We ran r2SCAN meta-GGA on MoNbSe₈V₂ (space group Pmmm, No. 47) (remark: doubtful: it includes the strain energy of another functional's geometry) and found that its ΔEf is -0.62 eV atom⁻¹.
When CoGePdSi (space group Pm, No. 6) is calculated with GGA-PBE (remark: doubtful: it includes the strain energy of another functional's geometry), the ΔEf is -0.36 eV atom⁻¹.
We ran rVV10 on ordered Sn₀.₅Ge₀.₅O (space group P4/nmm, No. 129) and found that its ΔEf is -1.31 eV atom⁻¹.
When ordered WSe₁.₅Te₀.₅ (space group Imm2, No. 44) (Imm2 order with 36% unlike pairs) is calculated with rVV10, the ΔEf is -0.32 eV atom⁻¹.